Calculated properties

According to r2SCAN, Pt2PbBi (#187) has a modulus of elasticity in shear of 33 GPa and a Young's modulus (Y) of 91 GPa. According to DD-r²SCANH with spin-orbit coupling, Sr(OH)2 (#62) has a difference between the lowest direct and fundamental band gaps (E_dir − E_g) in DD-r2SCANH of 0.16 eV. According to r2SCAN, ZnVS2 (#166) has a ρ_calc of 4.62 g/cc and a cohesive energy E_c of 3.95 eV/atom. According to rev-vdW-DF2, TlLuHgSe3 (#63) has a mean atomic volume of 27.2 A^3/atom. At the r2SCAN level, NaMn4AsSe3 (Pmm2) shows a mean atomic volume of 27.3 A^3/atom. According to r2SCAN, Ba2Bi3F13 (#107) has a formation energy of -3.10 eV/atom. At the r2SCAN level, Co7NiCu2 (#166) (remark: the magnetic order is undecided) shows a largest site-resolved magnetic moment of 1.95 μ_B, a net magnetization of 1.41 T, an absolute value of the spin polarization at E_F of 55 % and an energy of the lowest non-ferromagnetic order relative to the ferromagnetic state of 2 meV per magnetic atom. At the r2SCAN level, Li8GdCu (#123) shows a mean atomic volume of 20.7 A^3/atom. At the r2SCAN level, CaNb3O6 (#71) shows a magnetic moment per atom of 0.00 Bohr magnetons per atom. At the r²SCAN+rVV10 level, imiterite (Ag2HgS2) (#14) shows a magnetic moment per atom of 0.00 Bohr magnetons per atom. According to r2SCAN, CsPdInF6 (#216) has a mean atomic volume of 17.5 A^3/atom. According to r2SCAN, KCaZr2F11 (Immm) has a magnetic moment per atom of 0.00 Bohr magnetons per atom. At the PBE level, ilmenite-type LiAsO3 (#148) shows a modulus of elasticity in shear of 40 GPa and a Young's modulus (Y) of 104 GPa. At the r2SCAN level, Ca3MnN3 (#63) shows a calculated smallest direct gap of 0.71 eV. At the r2SCAN level, TaRhSi (#62) shows a B_0 of 256 GPa. At the r2SCAN level, Ta2NiB2 (#71) shows a modulus of elasticity in shear of 202.6 GPa and a Young's modulus (Y) of 493 GPa.